PBEsol gives diffusion of the interstitial Al along the Σ3 (112)[1-10] symmetric tilt grain boundary in rock-salt TiN (remark: not checked against measurements) a migration barrier along [1-10] of 2.36 eV. RPBE on r²SCAN geometries gives Cu diffusing by the vacancy mechanism in Nb4N3 (niobium nitride) (space group I4/mmm) (Nb-site substitutional–vacancy pair, vacancy also on the Nb site) (remark: not checked against measurements; activation energies built on it missed their lab check) an E_m in the (001) plane of 3.31 eV, an upper bound on the migration barrier for three-dimensional diffusion of 3.64 eV and a highest saddle-point energy for solute jumps, relative to the most stable solute–vacancy pair of 0.85 eV.